Calculated properties

Calculations on Cr2Pd4AgAu (I4/mmm) with r2SCAN yield a volume of 15.4 A^3/atom.